Simulation summary

PBEsol gives a Pb_Al center in low-cristobalite aluminium phosphate in C222_1, #20 (1 out of 4) a substitutional energy of 6.5 eV.